Computed values

formula; method; remark; harmonic Gibbs free energy of adsorption at 10 Pa and 200 °C [eV]; harmonic Gibbs free energy of adsorption at 10 Pa and 300 °C [eV]; harmonic Gibbs free energy of adsorption at 10 Pa and 400 °C [eV]
N₂H₄ adsorbed on TiN(100) exposing both N and Ti atoms; r2SCAN+rVV10//rev-vdW-DF2; the same calculation in rev-vdW-DF2 missed its lab check on binding energies; 0.09; 0.35; 0.60